r²SCAN+rVV10 gives a free-standing (111) slab of nonpolar orthorhombic (Pbcn) ZrO₂ with 5 cation layers (indices based on a 5.0 × 5.6 × 5.2 Å unit cell, bare surfaces) (remark: not checked against measurements; the Pbcn crystal isn't quite a minimum; it may have no barrier to the lower form; only metastable) a mean bond length of surface oxygen with 2 cation neighbours of 2.00 Å, a mean QTAIM charge of surface O with 2 nearest-neighbour cations of -1.27 e, a mean bond length of surface oxygen with 3 cation neighbours of 2.14 Å and a mean QTAIM charge of surface O with 3 nearest-neighbour cations of -1.36 e. r²SCAN+rVV10 predicts that a Pca2_1 Hf₀.₅Zr₀.₅O₂ (001) slab in vacuum (12 cation layers) (polar axis along c, alternating Hf and Zr planes, 1 OH⁻ adsorbed on the positive surface and 1 H⁺ on the negative surface per 26 Å² cell) (remark: not checked against measurements) has a mean cation–O bond length for 2-coordinate O on the positively polarized surface of 2.00 Å, a mean Bader charge q_B of μ_2-O at the surface on the positive side of the polarization of -1.29 e, a mean cation–O bond length for 4-coordinate O on the positively polarized surface of 2.21 Å, a mean Bader charge q_B of μ_4-O at the surface on the positive side of the polarization of -1.36 e, an average M–OH distance for OH bridging 2 metal centers on the P+ side of 2.24 Å and a ⟨q_Bader⟩ for OH coordinated by 2 cations on the positive polar face of -0.71 e. r²SCAN+rVV10 predicts that a free-standing (-111) film of 10 cation layers cut from monoclinic (P21/c) HfO2 (bare) (remark: not checked against measurements) has a mean bond length of surface oxygen with 2 cation neighbours of 1.97 Å, a mean QTAIM charge of surface O with 2 nearest-neighbour cations of -1.21 e, a mean bond length of surface oxygen with 3 cation neighbours of 2.13 Å, a mean QTAIM charge of surface O with 3 nearest-neighbour cations of -1.33 e, a mean bond length of surface oxygen with 4 cation neighbours of 2.18 Å and a mean QTAIM charge of surface O with 4 nearest-neighbour cations of -1.35 e.